Calculated properties

According to LDA (VWN), WNbMo3 (R3m) has a N(E) within ~0.2 eV of EF of 0.453 states/eV per atom. According to BEEF-vdW, Sc2TeS (R3m) has a N(E) within ~0.2 eV of EF of 0.261 states/eV per atom and a Fermi velocity averaged over the Fermi surface of 2.673 10⁵ m/s. At the r²SCAN level, Ta2Se3 (P21/m) (-1% biaxial strain in the (010) plane) shows a N(E) within ~0.2 eV of EF of 0.392 states/eV per atom, a strain energy Es of 1.904 meV per atom and an avg. in-plane stress (+ = tension) of -1.525 GPa. At the rMS-RPBEl level, Ag3Te2 (P-3m1) shows a N(E) within ~0.2 eV of EF of 0.407 states/eV per atom. At the vdW-DF-C09 level, BaPdSn (P63/mmc) shows a N(E) within ~0.2 eV of EF of 1.114 states/eV per atom. According to optB86b-vdW, MgSc2N (R-3m) has a N(E) within ~0.2 eV of EF of 0.694 states/eV per atom and a Fermi velocity averaged over the Fermi surface of 2.550 10⁵ m/s. At the MS0 level, TiZrGe (Ima2) shows a N(E) within ~0.2 eV of EF of 0.481 states/eV per atom. According to GGA-PBEsol, Sc2Mn3Ir (R-3m) has a N(E) within ~0.2 eV of EF of 1.201 states/eV per atom, a spin polarization near EF of 16.76 % and a largest local spin magnetic moment μ_spin of 0.356 Bohr magnetons. According to HSE, CoPd5 (P-62m) has a N(E) within ~0.2 eV of EF of 0.528 states/eV per atom, a spin polarization near EF of -57.70 % and a largest local spin magnetic moment μ_spin of 2.590 Bohr magnetons. At the SCAN level, CuHfSn (P63mc) (on the lattice of CuTiSn) shows a N(E) within ~0.2 eV of EF of 0.279 states/eV per atom. At the vdW-DF2 level, Sr2Pt2InSi (P4mm) shows a N(E) within ~0.2 eV of EF of 0.791 states/eV per atom. According to optB88-vdW, Sr2Ru4Si2AsP (Amm2) (-2% uniaxial strain along [010]) has a N(E) within ~0.2 eV of EF of 0.457 states/eV per atom. According to GGA-PBEsol, CrAu2 (P63/mmc) (remark: not the ground state) has a N(E) within ~0.2 eV of EF of 0.939 states/eV per atom, a spin polarization near EF of 12.72 % and a largest local spin magnetic moment μ_spin of 3.383 Bohr magnetons. According to r2SCAN+D3(BJ)-ATM, TiRuAl2 (Fm-3m) has a N(E) within ~0.2 eV of EF of 0.985 states/eV per atom, a Fermi velocity averaged over the Fermi surface of 2.609 10⁵ m/s, a spin polarization near EF of 76.66 % and a largest local spin magnetic moment μ_spin of 0.552 Bohr magnetons. According to r2SCAN+SOC, KAu2P2 (I4/mmm) has a N(E) within ~0.2 eV of EF of 0.243 states/eV per atom. According to GGA-PBEsol, Ge3C (R-3m) (+2.4% biaxial strain in the (0001) plane) has a N(E) within ~0.2 eV of EF of 0.084 states/eV per atom, a strain energy Es of 11.92 meV per atom and an avg. in-plane stress (+ = tension) of 4.507 GPa. At the HSE level, IrPdCuGa (F-43m) (at 2.5 GPa) shows a N(E) within ~0.2 eV of EF of 0.254 states/eV per atom and a Fermi velocity averaged over the Fermi surface of 7.555 10⁵ m/s. At the r²SCAN level, Zr3VC2N2 (R-3m) (remark: not the ground state; doubtful) shows a N(E) within ~0.2 eV of EF of 0.358 states/eV per atom. According to WC, ScPtCoIn (F-43m) has a N(E) within ~0.2 eV of EF of 0.325 states/eV per atom, a Fermi velocity averaged over the Fermi surface of 5.646 10⁵ m/s, a spin polarization near EF of 49.59 % and a largest local spin magnetic moment μ_spin of 1.143 Bohr magnetons. According to GGA-PBEsol, VFeF6 (R-3) (+1% biaxial strain in the (0001) plane) has a N(E) within ~0.2 eV of EF of 0.594 states/eV per atom, a spin polarization near EF of -100 %, a largest local spin magnetic moment μ_spin of 3.763 Bohr magnetons, a strain energy Es of 0.057 meV per atom and an avg. in-plane stress (+ = tension) of 0.174 GPa. At the PBEsol+SOC level, TaPt2 (I4/mmm) shows a N(E) within ~0.2 eV of EF of 0.440 states/eV per atom and a Fermi velocity averaged over the Fermi surface of 4.734 10⁵ m/s. At the HSE12+SOC level, Ti3MoC4 (R-3m) shows a N(E) within ~0.2 eV of EF of 0.162 states/eV per atom. At the GGA-PBEsol level, Cs2AuCdI (P4/nmm) (at 8 GPa) shows a N(E) within ~0.2 eV of EF of 0.182 states/eV per atom. According to r²SCAN, BaPdAlSi2 (I4mm) has a N(E) within ~0.2 eV of EF of 0.334 states/eV per atom. According to r²SCAN, Mg5Y (P4/mmm) has a N(E) within ~0.2 eV of EF of 0.522 states/eV per atom, an orientationally averaged unscreened plasma frequency of 4.691 eV, an intraband plasma energy for polarisation parallel to the basal plane of 5.147 eV, an unscreened plasma frequency along c of 3.612 eV, a directionally averaged resistivity–mean free path product of 15.52 10⁻¹⁶ Ω m² and an in-plane ρλ product of 13.46 10⁻¹⁶ Ω m². At the DFT-LDA level, epsilon1-Cu3Ge (Pmmn) shows a N(E) within ~0.2 eV of EF of 0.278 states/eV per atom. At the rev-vdW-DF2 level, YRu (Pm-3m) shows a N(E) within ~0.2 eV of EF of 0.875 states/eV per atom, a Fermi velocity averaged over the Fermi surface of 5.526 10⁵ m/s, a polycrystalline shear modulus in the Voigt-Reuss-Hill approximation of 51.01 GPa, a Hill Young's modulus EH of 134.1 GPa, a second-order elastic constant C11 of 216.2 GPa and a second-order elastic constant C12 of 72.53 GPa. According to optB88-vdW, Sr2Zn3Al5 (P-4m2) (remark: doubtful) has a N(E) within ~0.2 eV of EF of 0.308 states/eV per atom. At the HSE12+SOC level, Sb2Se (P4/nmm) shows a N(E) within ~0.2 eV of EF of 0.305 states/eV per atom. According to LAK, RbLiZnF6 (P312) (+0.75% uniaxial strain along [0001]) (remark: doubtful: the average over energy may be far from the value at the Fermi level itself, and can even change the other way) has a N(E) within ~0.2 eV of EF of 1.130 states/eV per atom. According to r²SCAN, Sc6O (P-31m) (at 0.5 GPa) has a N(E) within ~0.2 eV of EF of 1.429 states/eV per atom. According to HSE12, V8Au (I4/mmm) (-2% biaxial strain in the (001) plane) has a N(E) within ~0.2 eV of EF of 0.601 states/eV per atom, a strain energy Es of 10.33 meV per atom and an avg. in-plane stress (+ = tension) of -6.179 GPa.